r²SCAN+rVV10 with HSE06 band edges predicts that cubic magnesium aluminate (110)/cubic germanium telluride (110), lattice match 2 has a hole barrier from MgAl₂O₄ into GeTe of -3.90 eV and an electron barrier from GeTe into MgAl₂O₄ of 3.09 eV.
r²SCAN+rVV10 with HSE06 band edges predicts that hexagonal zinc oxide (112̄0)/cubic iron disulfide (100) has a hole barrier from ZnO into FeS₂ of -0.865 eV and an electron barrier from FeS₂ into ZnO of -0.583 eV.
r²SCAN+rVV10 with HSE06 band edges predicts that cubic sodium chloride (100)/hexagonal molybdenum disulfide (0001) has a hole barrier from NaCl into MoS₂ of -1.76 eV and an electron barrier from MoS₂ into NaCl of 3.48 eV.
r²SCAN+rVV10 with HSE06 band edges gives tetragonal barium tungstate (001)/monoclinic tricalcium tungstate (001) a hole barrier from BaWO₄ into Ca₃WO₆ of -0.163 eV and an electron barrier from Ca₃WO₆ into BaWO₄ of 1.43 eV.
r²SCAN+rVV10 with HSE06 band edges predicts that Fm-3m LiBr(110) on Fd-3m MgSc2S4(110), fit 2 has a hole barrier from LiBr into MgSc₂S₄ of -0.371 eV and an electron barrier from MgSc₂S₄ into LiBr of 3.15 eV.
r²SCAN+rVV10 with HSE06 band edges gives cubic barium zirconate (110)/orthorhombic Bi₂Al₄O₉(100) a hole barrier from BaZrO₃ into Bi₂Al₄O₉ of -0.299 eV and an electron barrier from Bi₂Al₄O₉ into BaZrO₃ of 0.520 eV.
r²SCAN+rVV10 with HSE06 band edges predicts that orthorhombic gadolinium scandate (001)/cubic germanium(110) (remark: 4f levels left out) has a hole barrier from GdScO₃ into Ge of -3.36 eV and an electron barrier from Ge into GdScO₃ of 2.25 eV.
r²SCAN+rVV10 with HSE06 band edges predicts that rhombohedral GST124(0001)/rhombohedral antimony telluride (0001) has a hole barrier from GeSb₂Te₄ into Sb₂Te₃ of 0.128 eV and an electron barrier from Sb₂Te₃ into GeSb₂Te₄ of 0.143 eV.
r²SCAN+rVV10 with HSE06 band edges predicts that Fm-3m SrF2(110) on P213 ZrOS(110) has a hole barrier from SrF₂ into ZrOS of -3.92 eV and an electron barrier from ZrOS into SrF₂ of 1.67 eV.
r²SCAN+rVV10 with HSE06 band edges predicts that tetragonal Cs₂HgO₂(110)/hexagonal gallium nitride (112̄0) has a hole barrier from Cs₂HgO₂ into GaN of -0.299 eV and an electron barrier from GaN into Cs₂HgO₂ of -0.0904 eV.
r²SCAN+rVV10 with HSE06 band edges gives trigonal beryllium fluoride (101̄1)/cubic aluminum arsenide (110) a hole barrier from BeF₂ into AlAs of -6.40 eV and an electron barrier from AlAs into BeF₂ of 2.68 eV.
r²SCAN+rVV10 with HSE06 band edges gives cubic barium sulfide (100)/cubic strontium sulfide (100) a hole barrier from BaS into SrS of 0.0938 eV and an electron barrier from SrS into BaS of -0.257 eV.
r²SCAN+rVV10 with HSE06 band edges gives tetragonal rubidium azide (112)/tetragonal potassium azide (112) a hole barrier from RbN₃ into KN₃ of -0.0677 eV and an electron barrier from KN₃ into RbN₃ of -0.0289 eV.
r²SCAN+rVV10 with HSE06 band edges predicts that cubic barium sulfide (100)/cubic indium antimonide (110), lattice match 2 has a hole barrier from BaS into InSb of -1.81 eV and an electron barrier from InSb into BaS of 1.17 eV.
r²SCAN+rVV10 with HSE06 band edges predicts that tetragonal barium tungstate (001)/orthorhombic antimony trisulfide (100) has a hole barrier from BaWO₄ into Sb₂S₃ of -2.35 eV and an electron barrier from Sb₂S₃ into BaWO₄ of 2.08 eV.
r²SCAN+rVV10 with HSE06 band edges predicts that cubic rubidium hexachloroplatinate (110)/cubic lutetium titanate (110) has a hole barrier from Rb₂PtCl₆ into Lu₂Ti₂O₇ of -0.606 eV and an electron barrier from Lu₂Ti₂O₇ into Rb₂PtCl₆ of -1.86 eV.